At the r2SCAN+D3(BJ)-ATM+SOC level, LaPtGeSi [P2$_{1}$/m] (remark: doubtful: it includes the strain energy of another functional's geometry) shows a formation energy from the elements of -1.12 eV per atom.
At the SCAN level, PbGe$_{3}$O$_{8}$ [P2] (remark: doubtful: it includes the strain energy of another functional's geometry) shows a formation energy from the elements of -1.56 eV per atom.
According to r2SCAN-L, Mg$_{3}$Y$_{3}$CuZn$_{2}$ [P-62m] (remark: doubtful: it includes the strain energy of another functional's geometry) has a formation energy from the elements of -0.29 eV per atom.
At the MACE-MPA-0 (machine-learned potential) level, BaY$_{2}$S$_{3}$ [P-3m1] shows a formation energy from the elements of -2.01 eV per atom.
At the PBEsol level, ScNbO4 [C2/c] shows a formation energy from the elements of -3.13 eV per atom.
According to r2SCAN+D3(BJ), LaSc3H4I8 [Imm2] has a formation energy from the elements of -1.40 eV per atom.
At the optB88-vdW level, Y$_{5}$HfN$_{6}$ [C2/m] (remark: doubtful: it includes the strain energy of another functional's geometry) shows a formation energy from the elements of -2.10 eV per atom.
According to LDA, CaCoSi [P4/nmm] (remark: doubtful: it includes the strain energy of another functional's geometry) has a formation energy from the elements of -0.53 eV per atom.
According to HSE06, VAgAl$_{2}$ [P4/mmm] (remark: doubtful: it includes the strain energy of another functional's geometry) has a formation energy from the elements of -0.20 eV per atom.
At the r²SCAN level, Y$_{2}$O$_{2}$Cl$_{5}$ [Cmmm] shows a formation energy from the elements of -1.75 eV per atom.
According to r2SCAN+D3(BJ), a two-dimensional (2D) nanosheet of InAlS$_{3}$ [C2/m] (1 ML) has a formation energy from the elements of -0.95 eV per atom.
According to WC, AuIn$_{8}$ [I4/mmm] (remark: doubtful: it includes the strain energy of another functional's geometry) has a formation energy from the elements of -0.02 eV per atom.
At the MACE-MPA-0 (machine-learned potential) level, Ba$_{3}$SrCu$_{4}$O$_{8}$ [Cm] shows a formation energy from the elements of -1.78 eV per atom.
According to HSE06, Ti$_{3}$Nb$_{3}$GeSi$_{2}$ [P-62m] (remark: doubtful: it includes the strain energy of another functional's geometry) has a formation energy from the elements of -0.74 eV per atom.
At the PET-OMat-S+D3(BJ) (machine-learned potential) level, Hf$_{2}$PtSe$_{4}$TeS [Cm] shows a formation energy from the elements of -0.98 eV per atom.
At the PET-OMat-S+D3(BJ) (machine-learned potential) level, SrCa$_{2}$Te$_{3}$ [Immm] shows a formation energy from the elements of -1.71 eV per atom.
According to r²SCAN, SnZn3S4 [P-43m] has a formation energy from the elements of -0.66 eV per atom.
At the r²SCAN level, Au$_{2}$Ag$_{3}$ [C2/m] shows a formation energy from the elements of -0.07 eV per atom.
At the SCAN+rVV10 level, Hf$_{3}$Mn$_{2}$Ir [P4/mmm] (remark: doubtful: it includes the strain energy of another functional's geometry) shows a formation energy from the elements of -0.48 eV per atom.
According to OFR2, CoNi$_{2}$Se$_{4}$ [C2/m] (remark: doubtful: it includes the strain energy of another functional's geometry) has a formation energy from the elements of -0.34 eV per atom.
According to SevenNet-0 (machine-learned potential), Li$_{3}$Hg$_{2}$In$_{3}$SeS$_{7}$ [P1] has a formation energy from the elements of -0.73 eV per atom.
According to r²SCAN, Ti$_{4}$Nb$_{4}$Rh [I4/mmm] has a formation energy from the elements of -0.19 eV per atom.
According to r²SCAN, Pb2SnSe3 [C2/m] has a formation energy from the elements of -0.59 eV per atom.
According to PET-OMat-S (machine-learned potential), VMoRu [P4/nmm] has a formation energy from the elements of -0.10 eV per atom.
At the HSE06 level, BaSrNi$_{2}$Pb$_{6}$ [Amm2] shows a formation energy from the elements of -0.32 eV per atom.
According to r²SCAN, Co3Ni2AgAl15 [Cm] (remark: doubtful: it includes the strain energy of another functional's geometry) has a formation energy from the elements of -0.15 eV per atom.
At the PBEsol level, Cu$_{5}$AgO$_{2}$ [Cm] shows a formation energy from the elements of -0.17 eV per atom.
According to PET-MAD-S 1.6 (machine-learned potential), Ta$_{4}$Os$_{3}$Ru [C2] has a formation energy from the elements of -0.28 eV per atom.
According to LDA, Te$_{6}$AsP$_{7}$ [Pm] (remark: doubtful: it includes the strain energy of another functional's geometry) has a formation energy from the elements of 0.15 eV per atom.
According to r2SCAN+D3(BJ), Ca2GeP2 [Cmc21] has a formation energy from the elements of -0.97 eV per atom.
As measured, GeO2 (P3121) has a formation enthalpy of -132.58 kcal/mol, or -1.9164 eV/atom (hexagonal, 298 K, fluorine bomb calorimetry). According to PBEsol, α-quartz GeO$_{2}$ [P3$_{1}$21] has a formation energy from the elements of -1.66 eV per atom.
At the PBEsol level, BaHCl2 [P2/m] shows a formation energy from the elements of -1.98 eV per atom.